Q: What does TASK on r2SCAN geometries give for MgZnO2 (Pmc21) with Nb on 6.25% of the Mg sites (1.3×10²¹ cm⁻³) (ordered alloy, periodic array of neutral dopants, at the undoped r2SCAN lattice, no spin-orbit coupling) (remark: not checked against measurements)?
A: The centroid of the lowest majority-spin Nb d-derived conduction-band level above the VBM is 5.51 eV, the bottom of the lowest majority-spin Nb d level in the conduction band, above the valence band edge is 5.36 eV, the maximum energy of the lowest majority-spin Nb d-like conduction-band resonance above E_VBM is 5.68 eV, the occupation of the lowest majority-spin Nb d state in the CB is 0.0 % and the localization on Nb of the lowest majority-spin Nb d level in the CB is 65 %.